We ran HSE03 on a (11$\bar{2}$0)-oriented KScSeTe surface (R3m) (8.2 Å slab) and found that its calculated energy band gap is 2.19 eV.

When a (100)-oriented MoAl surface (P4/nmm) (4.8 Å slab) is calculated with HSE06, the calculated energy band gap is 0.00 eV.

When Cd$_5$SSe$_4$ (I$\bar{4}$m2) is calculated with HISS, the calculated energy band gap is 1.96 eV.

We ran HSE12 on a (110)-oriented RhInBi surface (F$\bar{4}$3m) (20.5 Å slab) and found that its calculated energy band gap is 0.00 eV.

We ran HSE06 on a (11$\bar{2}$0)-oriented Sc$_2$AsS surface (R$\bar{3}$m) (13.1 Å slab) and found that its calculated energy band gap is 0.00 eV.

When a (101)-oriented Ta$_5$Nb$_2$ surface (I4/mmm) (9.7 Å slab) is calculated with v2-sregTM, the calculated energy band gap is 0.00 eV.

When ScPtSn (P6$_3$mc) is calculated with r2SCAN, the calculated energy band gap is 0.00 eV.

When a (10-11) film of SiO$_2$ (thickness ≈ 14 Å, Se substituted for the outermost O) is calculated with HSE06, the calculated energy band gap is 2.51 eV.

We ran HISS on a (001)-oriented CaSe$_2$O$_5$ surface (C2/c) (13.4 Å slab) and found that its calculated energy band gap is 5.62 eV.

We ran SOGGA on Mn$_2$FeGe$_3$ (Cmmm) and found that its calculated energy band gap is 0.00 eV.

When Ru$_3$Al$_2$Ge (P2/m) is calculated with r2SCAN, the calculated energy band gap is 0.00 eV.

We ran HSE06 on a (10$\bar{1}$0)-oriented Hf$_2$TiAl$_3$ surface (P6$_3$/mmc) (4.6 Å slab) and found that its calculated energy band gap is 0.00 eV.